Calculated properties

At the rVV10 level, GeS₂Se₂W (Cm, no. 8) shows a crystallographic density Dx of 5.852 g/cm^3, a mean nearest-neighbor separation of 2.427 angstrom, an a-axis length of 13.25 angstrom, a b-axis length of 3.518 angstrom, a c-axis lattice parameter of 6.643 angstrom and a β angle of the conventional unit cell of 118.7 °.
According to r2SCAN, BaO₆Pb₂Sr (Pmma, no. 51) (Pmma chemical order, 67% hetero-pairs) has a crystallographic density Dx of 7.931 g/cm^3, a mean nearest-neighbor separation of 2.255 angstrom, an a-axis length of 8.461 angstrom, a b-axis length of 5.997 angstrom and a c-axis lattice parameter of 6.069 angstrom.
At the r2SCAN level, HfN₄Si₂ (Imma, no. 74) shows a crystallographic density Dx of 6.909 g/cm^3, a mean nearest-neighbor separation of 1.865 angstrom, an a-axis length of 5.822 angstrom, a b-axis length of 5.866 angstrom, a c-axis lattice parameter of 8.182 angstrom and an average Hf-site bond length (6 nearest neighbors) of 2.110 angstrom.
According to PBE, Ba₂CoO₆Ta (P4/mmm, no. 123) has a crystallographic density Dx of 7.452 g/cm^3, a mean nearest-neighbor separation of 2.151 angstrom, an a-axis length of 4.008 angstrom, a c-axis lattice parameter of 8.470 angstrom and an average Co-site bond length (6 nearest neighbors) of 2.087 angstrom.
At the PBEsol level, Ca₂O₆PbTi (Fm3̄m, no. 225) shows a crystallographic density Dx of 5.525 g/cm^3, a mean nearest-neighbor separation of 2.122 angstrom, an a-axis length of 8.033 angstrom and an average Ca-site bond length (12 nearest neighbors) of 2.841 angstrom.
At the PBE level, N₄SiZr₂ (Cc, no. 9) shows a crystallographic density Dx of 5.213 g/cm^3, a mean nearest-neighbor separation of 1.889 angstrom, an a-axis length of 6.850 angstrom, a b-axis length of 10.55 angstrom, a c-axis lattice parameter of 5.796 angstrom and a β angle of the conventional unit cell of 125.8 °.
According to PBEsol, InO₄Sb (P4̄m2, no. 115) has a crystallographic density Dx of 7.299 g/cm^3, a mean nearest-neighbor separation of 2.062 angstrom, an a-axis length of 3.550 angstrom, a c-axis lattice parameter of 5.424 angstrom and an average Sb-site bond length (4 nearest neighbors) of 2.014 angstrom. Experimentally, InO4Sb (tetragonal, P42/mnm) has a density of 6.89 g/cm³ (calculated from lattice parameters).
According to PBEsol, CoPt (Imm2, no. 44) has a crystallographic density Dx of 16.31 g/cm^3, a mean nearest-neighbor separation of 2.572 angstrom, an a-axis length of 3.716 angstrom, a b-axis length of 3.764 angstrom, a c-axis lattice parameter of 14.79 angstrom and an average Co-site bond length (12 nearest neighbors) of 2.619 angstrom. Measurements on CoPt (P4/mmm) find a density of 15.7 g/cm³ (permanent-magnet alloy, 76.7 wt% Pt).
At the PBEsol level, spinel Cr₂S₄Zn shows a crystallographic density Dx of 4.100 g/cm^3, a mean nearest-neighbor separation of 2.332 angstrom, an a-axis length of 9.879 angstrom and an average Cr-site bond length (6 nearest neighbors) of 2.372 angstrom. Experimentally, it has a density of 4.04 g/cm³ (kalininite) and a = 9.997 Å (kalininite, spinel, natural mineral with minor Cu, V and Sb).
At the PBEsol level, Al₃N₄Sc (C2/m, no. 12) shows a crystallographic density Dx of 3.553 g/cm^3, a mean nearest-neighbor separation of 1.932 angstrom, an a-axis length of 10.33 angstrom, a b-axis length of 3.377 angstrom, a c-axis lattice parameter of 10.35 angstrom and a β angle of the conventional unit cell of 109.7 °.
According to PBEsol, In₈O₈STe₃ (P4/mmm, no. 123) has a crystallographic density Dx of 7.186 g/cm^3, a mean nearest-neighbor separation of 2.387 angstrom, an a-axis length of 3.818 angstrom, a c-axis lattice parameter of 23.17 angstrom and an average In-site bond length (4 nearest neighbors) of 2.176 angstrom.
According to PBEsol, face-centered cubic Mo has a crystallographic density Dx of 10.24 g/cm^3, a mean nearest-neighbor separation of 2.802 angstrom, an a-axis length of 3.963 angstrom and an average Mo-site bond length (12 nearest neighbors) of 2.802 angstrom. Experiment gives Mo (bcc, Im-3m) a density of 10.28 g/cm³ (293 K).